First-principles data

Crystal, Symmetry, Theory, Formation energy [eV/atom]
PbHgF6, R-3, DFT (r2SCAN), -1.90
LiMgCl3, C2/m, DFT (r2SCAN), -2.11
VZn2In, P4/mmm, DFT (r2SCAN), -0.02
Ba4Te3Br2, C2/m, r2SCAN+rVV10, -2.17